Computed values

GeBi4STe6 in P-3m1
functional: r2SCAN+rVV10
orientationally averaged effective hole mass (harmonic average): 0.186 mₑ

CrRu2In in R-3m
functional: DFT-HSE06
remark: not the ground state; doubtful
V/N: 15.1 Å³/atom

Heusler HfPd2Sn, (001) in-plane biaxial strain of +0.8%
functional: DFT-HSE06
remark: without LO-TO splitting
top zone-centre optical mode: 149 cm^-1

ordered Si0.75Ge0.25O2 in Pmmm
functional: DFT-PBEsol
lowest optical phonon frequency at Γ (imaginary shown as negative): 191.8 cm^-1
Tr(κL)/3 at 300 K: 46.56 W/mK
average κL at 300 K (isotopically pure): 48.21 W/mK

ordered AlAs0.25Sb0.75 in Pmm2
functional: DFT (LDA)
remark: doubtful
orientationally averaged effective hole mass (harmonic average): 0.201 mₑ

BaZn3In in I4mm
functional: HSEsol
V/N: 23.5 Å³/atom

Ge3C in R-3m, in the Si3C lattice
functional: BEEF-vdW
calculated band gap Eg: 0.00 eV

ZrFeRhGa in F-43m, (001) in-plane biaxial strain of -0.75%
functional: HSEsol
strain energy per atom: 1.912 meV atom⁻¹
mean in-plane stress (negative in compression): -2.912 GPa

ordered W0.5Mo0.5Ru in P4/mmm
functional: DFT-r2SCAN
bulk resistivity × MFP, basal plane: 4.115 10⁻¹⁶ Ω m²
ρλ along the c-axis: 5.842 10⁻¹⁶ Ω m²

Zr2Au in C2/m
functional: DFT (LDA)
remark: doubtful: it includes the strain energy of another functional's geometry
E_f: -0.43 eV atom⁻¹

FeTaSe3 in P2_1/m
functional: rev-vdW-DF2
remark: not the ground state
calculated band gap Eg: 0.00 eV

ZrAuCl6 in P-1
functional: rVV10
lowest optical phonon frequency at Γ (imaginary shown as negative): 53.04 cm^-1

ZrCuAg2 in I-4m2, on the lattice of ZrAuAg2
functional: HSE12s
D(E) averaged from about 0.2 eV below to about 0.2 eV above EF: 0.598 states/eV per atom
mean carrier speed at the Fermi energy: 4.331 10⁵ m/s

ScRhZn4 in F-43m, uniaxial [001] strain of +1.2%
functional: DFT-PBEsol
lowest optical phonon frequency at Γ (imaginary shown as negative): 91.53 cm^-1

Ti2NbAl3 in P-3m1
functional: PET-OMAD-S (machine-learned potential)
remark: without LO-TO splitting
top zone-centre optical mode: 344 cm^-1

Zn6HgS6Se in R3m
functional: DD-r2SCANH+SOC
calculated band gap Eg: 2.27 eV